{"formula": "HfW3C4", "sg": "C2/m", "case": "(010) surface, 7.8 Å film", "xc": "r2SCAN+SOC", "remark": "doubtful: it includes the strain energy of another functional's geometry", "surface energy [J/m²]": 2.9}
{"formula": "tetragonal AgCu₉(110) surface", "sg": "P4/mmm", "case": "7.3 Å film", "xc": "DFT-r2SCAN", "density of states within about 0.2 eV of the Fermi level [states/eV per atom]": 0.329}
{"formula": "monoclinic CdZn₄S₂Te₃(010) surface", "sg": "Cm", "case": "8.3 Å film", "xc": "optPBE-vdW", "electron affinity [eV]": 3.9}
{"formula": "monoclinic Cs₂SrPb₂Se₄", "sg": "C2/m", "xc": "DFT-HSE06", "formation energy [eV per atom]": -1.2}